First-principles data

| Crystal | Space group | Case | Method | Remark | Result |
|---|---|---|---|---|---|
| wurtzite boron nitride | - | (11-20)-oriented surface, 6.4 Å slab | DFT-LDA | - | ionization energy 6.79 eV |
| TlAlSSe | R3m, rhombohedral | (11-20)-oriented surface, 3.7 Å slab | DFT (PBE) | - | ionization energy 5.78 eV |
| ZrScN2 | P4/mmm | - | DFT (PBE) | - | density 5.821 g/cm³; mean distance to the nearest neighbour 2.267 Å; mean distance from Sc to its 6 nearest neighbours 2.271 Å; mean distance from Zr to its 6 nearest neighbours 2.271 Å |
| Al3GaP4 | P-43m | - | DFT (PBE) | doubtful: it includes the strain energy of another functional's geometry | energy of mixing from GaP and AlP in the F-43m structure 1.986 meV/atom |
| Fe<sub>3</sub>Ni<sub>2</sub> | C2/m, monoclinic | (100)-oriented surface, 5.8 Å slab | PET-OMat-S (machine-learned potential) | - | surface energy 2.20 J/m² |
| ordered Mg<sub>0.5</sub>Zn<sub>0.5</sub>Se | P6<sub>3</sub>mc, hexagonal | - | DFT (PBEsol) | - | electron effective mass 0.13 electron masses |
| rutile vanadium dioxide | - | neutral O vacancy, 24-atom host supercell | DFT-LDA | doubtful | net spin moment of the cell 2.343 μB |
| CoSbO4 | Imma | (110) surface, 4.2 Å film | vdW-DF | - | electron affinity 5.53 eV |
| SrHg | - | slab cut parallel to the (110) plane, around 8 angstroms thick, outermost strontium swapped out for barium | PBE+D3(BJ) | - | density of states within about 0.2 eV of the Fermi level 1.050 states/eV per atom |
| WAl<sub>4</sub> | I4/m, tetragonal | (110)-oriented surface, 9.3 Å slab | BLYP | doubtful: it includes the strain energy of another functional's geometry | surface energy 1.02 J/m² |
| Cu<sub>10</sub>Hg<sub>2</sub>Sb<sub>4</sub>S<sub>13</sub> | I-42m, tetragonal | Ca at the Cu position (site 1 of 3), 1/10 substitution | DFT (PBEsol) | - | substitution energy -2.77 eV |
| Hg<sub>3</sub>STe<sub>2</sub> | P3m1, trigonal | Cd at the Hg position (next to 4 Te), 1/12 substitution | DFT (PBE) | doubtful: it includes the strain energy of another functional's geometry | substitution energy -0.35 eV |
| 4H-SiC | P63mc | (10-10) surface, 5.4 Å film, hydrogen-capped | PW91 | doubtful: it includes the strain energy of another functional's geometry | surface energy relative to the bulk and H2 molecules -0.087 J/m² |
| ordered Sc<sub>0.75</sub>In<sub>0.25</sub>N | Cmmm, orthorhombic | - | SevenNet-l3i5 (machine-learned potential) | - | volume 12.0 Å³ per atom |
| BiSbTe<sub>2</sub>Se | R3m, rhombohedral | - | PBE+D3(BJ) | - | volume 30.6 Å³ per atom |
| ordered In<sub>0.5</sub>Al<sub>0.5</sub>N | R-3m, rhombohedral | with -0.5% equibiaxial strain parallel to (0001) in the ordered crystal's frame | DFT (PBEsol) | - | lattice constant a 3.060 Å; lattice constant c 15.28 Å |
| CoSO | P3m1, trigonal | - | DFT-LDA | doubtful: it includes the strain energy of another functional's geometry | formation energy -0.72 eV per atom |
| PtNiSiGe | P2<sub>1</sub>, monoclinic | (100)-oriented surface, 10.8 Å slab | DFT-LDA | - | work function 5.02 eV |
| SnSi<sub>4</sub>C<sub>3</sub>Ge<sub>2</sub> | P3m1, trigonal | (11-20)-oriented surface, 3.5 Å slab | PET-OMAD-S (machine-learned potential) | - | surface energy 0.72 J/m² |
| ordered InP<sub>0.5</sub>As<sub>0.5</sub> | C222, orthorhombic | +1% biaxial strain in the (110) plane ({100} of the parent cubic lattice) | DFT (PBE) | - | theoretical gap between filled and empty levels 0.000 eV |
| CuPt-ordered Al<sub>0.5</sub>Ga<sub>0.5</sub>As | R3m, rhombohedral | (11-20)-oriented surface, 10.0 Å slab | DFT (PBEsol) | - | ionization energy 5.16 eV |
| CoNi | R-3m, rhombohedral | (11-20)-oriented surface, 6.1 Å slab | r2SCAN+rVV10 | - | magnetic moment 1.35 μB per atom |
| CoIrNi2Si8 | C2/m | - | DFT-LDA | - | theoretical band gap 0.00 eV |
| TiSi<sub>2</sub> (titanium disilicide) | - | slab cut parallel to the (001) plane, around 9 angstroms thick, outermost titanium swapped out for hafnium | DFT (PBEsol) | - | density of states within about 0.2 eV of the Fermi level 0.587 states/eV per atom |